Calculated properties

According to our DFT code (PBE), the Pd overlayer on Au(111) at a temperature of 200 °C has a d-band centre of -1.54 eV, a lowest exchange energy with the second layer of -0.50 eV, a M-CO stretch of atop CO of 443 cm⁻¹ and a desorption temperature of 685 K.
According to our DFT code (PBE), the Au(111) surface under +1% strain has a d-band centre of -3.34 eV, a lowest exchange energy with the second layer of 0.00 eV, a height of OH above the scaling line of 0.10 eV and an overpotential of oxygen reduction of 0.667 V.
According to our DFT code (PBE), Rh/Ni/Ru(0001) under −0.2% strain at 190 °C has a d-band centre of -1.70 eV, a lowest exchange energy with the second layer of -0.14 eV, a CO adsorption energy of -2.03 eV and a C-O stretch of atop CO of 2029 cm⁻¹.
According to RPBE, Pt/Rh/Ru(0001) at −0.3% strain has a d-band centre of -2.45 eV, a lowest exchange energy with the second layer of 0.57 eV and a height of OH above the scaling line of 0.25 eV.
At the DFT code (PBE) level, Pt-covered Pd(111) at a strain of +1% shows a d-band centre of -2.13 eV, a lowest exchange energy with the second layer of -0.02 eV and an overpotential of oxygen reduction of 0.709 V.
At the VASP (RPBE) level, Pt/Ir/Pt(111) shows a d-band centre of -2.29 eV, a lowest exchange energy with the second layer of 0.29 eV, a height of OH above the scaling line of 0.08 eV and an overpotential of oxygen reduction of 0.684 V.
According to RPBE, the Au/Ir/Pd(111) slab with an applied strain of −0.3% has a d-band centre of -3.58 eV, a lowest exchange energy with the second layer of 0.74 eV and a dissolution potential of 1.61 V.
According to VASP (RPBE), a layer of Ir3Ga on the (111) face of iridium (strain +2%, temperature 210 °C) has a d-band centre of -1.79 eV, a lowest exchange energy with the second layer of -0.29 eV, a CO adsorption energy of -1.74 eV, a M-CO stretch of atop CO of 513 cm⁻¹ and a C-O stretch of atop CO of 2043 cm⁻¹.
At the RPBE level, the Au3Pd overlayer on the Re(0001) substrate at 0 °C shows a d-band centre of -3.82 eV, a lowest exchange energy with the second layer of 0.53 eV and a CO adsorption energy of -0.743 eV.
According to our DFT code (PBE), strained Pt/Ru(0001) (+1.5%) at T = 220 °C has a d-band centre of -2.61 eV, a lowest exchange energy with the second layer of 0.74 eV, a CO adsorption energy of -1.41 eV, a M-CO stretch of atop CO of 482 cm⁻¹ and a C-O stretch of atop CO of 2069 cm⁻¹.
At the RPBE level, Pd(111) at 60 °C with a lattice strain of −2% shows a d-band centre of -1.80 eV, a lowest exchange energy with the second layer of 0.00 eV and a CO adsorption energy of -1.58 eV.
At the VASP (RPBE) level, Pd3Ag on Au/Pd(111) at 0 °C and −2% strain shows a d-band centre of -1.41 eV, a lowest exchange energy with the second layer of -0.37 eV, a CO adsorption energy of -1.63 eV and a CO coverage of 0.50 ML.